First-principles data

* (110)-oriented rock-salt cesium fluoride surface, CsF-terminated, with CsF beneath, from the bulk band edges: r²SCAN ionization potential 5.81 eV
* (010)-oriented BaCuP<sub>3</sub>Si<sub>2</sub> surface (P2<sub>1</sub>/m), SiP-terminated, with SiP beneath, from the bulk band edges: HSE06 ionization potential 5.41 eV
* (001)-oriented O<sub>7</sub>Pb<sub>4</sub>Rb<sub>2</sub> surface (P-1), Pb-terminated, with Pb and O beneath, from the bulk band edges: r²SCAN ionization potential 5.57 eV
* Y4C3 (I-43d), (100) surface, ending in half a plane of C over 2 Y, from the bulk band edges: HSE06 ionization potential 3.37 eV